O on N's site with added H near the interface of Si3N4 on the polar faces of GaN (6.0 Å into the GaN from interface 2, the N face, (000-1), of GaN against Si3N4) was studied in r²SCAN (remark: one site in one model; not checked against measurements), where its detachment energy of hydrogen as a free atom, with the charge state staying at +1 equals -0.47 eV, its binding energy of H in the p-type limit (E_F at the GaN VBM, free-atom reference, positive if bound) equals 2.82 eV, its binding energy with respect to free atomic hydrogen for a mid-gap Fermi level in GaN (positive means favourable) equals 1.64 eV and its H binding energy relative to the gas-phase atom (positive when bound, electron chemical potential at the GaN CBM) equals 1.17 eV.